Calculated properties

uncharged 180° domain wall in an NbOI2-type monolayer of NbOBr2, started within a pair of chains, two walls per 2 cells | GGA-PBEsol (remark: not checked against measurements; the wall may be at a saddle, and functionals differ widely) | domain-wall energy per unit length (negative when stripes are favoured): 0.72 meV/Å | polar displacement ratio u_max/u_0 (peak between walls over uniform layer): 0.95
uncharged 180° domain wall in an SnS-type monolayer of SnS, at +4% strain along the armchair axis with the other axis held, started between two rows, two walls per 6 cells | GGA-PBEsol (remark: not checked against measurements; the wall may be at a saddle, and functionals differ widely) | domain-wall energy per unit length (negative when stripes are favoured): 21.96 meV/Å | polar displacement ratio u_max/u_0 (peak between walls over uniform layer): 0.63
uncharged 180° domain wall in an SnS-type monolayer of SnSe, at +4% strain along the armchair axis with the other axis held, started on a row with an upper metal, two walls per 10 cells | GGA-PBEsol (remark: not checked against measurements; the walls overlap; the wall may be at a saddle, and functionals differ widely) | domain-wall energy per unit length (negative when stripes are favoured): 15.36 meV/Å | polar displacement ratio u_max/u_0 (peak between walls over uniform layer): 0.84
an uncharged 180° domain wall in a CuInP2S6-type monolayer of CuInP2S6, at +4% biaxial strain, started between two rows of mobile ions, two walls per 2 cells | DFT-LDA (remark: not checked against measurements; the wall may be at a saddle, and functionals differ widely) | domain-wall energy per unit length (negative when stripes are favoured): -12.02 meV/Å | polar displacement ratio u_max/u_0 (peak between walls over uniform layer): 1.03
uncharged 180° domain wall in an NbOI2-type monolayer of NbOI2, started between two pairs of chains, two walls per 4 cells | GGA-PBEsol (remark: not checked against measurements; the wall may be at a saddle, and functionals differ widely) | domain-wall energy per unit length (negative when stripes are favoured): -0.02 meV/Å | wall width (from the steepest gradient between rows): 4.5 Å | polar displacement ratio u_max/u_0 (peak between walls over uniform layer): 1